{"compound": "ScPd4Au3", "space_group": "I4/mmm", "system": "(100) surface, 10.2 Å film", "method": "HISS", "electronic density of states near the Fermi level (within about 0.2 eV) [states/eV per atom]": 0.204}
{"compound": "Cu2GeTe3", "space_group": "Cm", "method": "LDA", "electronic density of states near the Fermi level (within about 0.4 eV) [states/eV per atom]": 0.265}
{"compound": "Ti4SiBi2(101) surface", "space_group": "I4/mcm", "system": "11.1 Å thick film", "method": "HSEsol", "electronic density of states near the Fermi level (within about 0.2 eV) [states/eV per atom]": 0.534}
{"compound": "Ba2YAuO6", "space_group": "Fm-3m", "system": "neutral Y_Au defect, vs. pure elements, 40 atoms/cell", "method": "PBEsol", "formation energy [eV]": -5.1}
{"compound": "ordered PbSe0.6Te0.4(010) surface", "space_group": "Immm", "system": "12.5 Å thick film", "method": "SCAN+rVV10", "CBM depth below vacuum [eV]": 3.6}
{"compound": "K2PbSeTe", "space_group": "P-1", "system": "Ge_Pb defect, site fraction 1/6", "method": "DD-RSH-CAM", "computed maximum gap around the Fermi energy [eV]": 1.953, "computed highest occupied to lowest unoccupied eigenvalue gap [eV]": 1.953}
{"compound": "Y2NiN2(110) surface", "space_group": "I4/mmm", "system": "9.7 Å thick film", "method": "PBEsol+DMFT", "long-time d-shell moment in the paramagnet (maximum over sites) [μ_B]": 0.021, "maximum instantaneous local moment of a d shell [μ_B]": 0.875}
{"compound": "LaCoO3(100) surface", "space_group": "Pnma", "system": "10.6 Å thick film", "method": "HSE06", "remark": "doubtful: it includes the strain energy of another functional's geometry", "surface formation energy [J/m²]": 1.2}
{"compound": "ordered Ga0.75Al0.25Se", "space_group": "P63mc", "method": "r²SCAN+D3(BJ)", "lattice parameter a [angstrom]": 3.752, "lattice parameter c [angstrom]": 32.32}
{"compound": "Zr3NiSi3", "space_group": "C2/m", "system": "Ge substituting for Si (next to 1 Ni, 1 Si and 7 Zr), 16.7% Ge", "method": "r2SCAN", "electronic density of states near the Fermi level (within about 0.4 eV) [states/eV per atom]": 0.468}
{"compound": "SrAg5", "space_group": "F-43m", "system": "neutral V_Ag defect (16-fold site), 24-atom supercell", "method": "PBEsol", "electronic density of states near the Fermi level (within about 0.4 eV) [states/eV per atom]": 0.386}
{"compound": "Ir2In3(0001) surface", "space_group": "P-3m1", "system": "22.0 Å thick film", "method": "r²SCAN+SOC", "electronic density of states near the Fermi level (within about 0.2 eV) [states/eV per atom]": 0.544}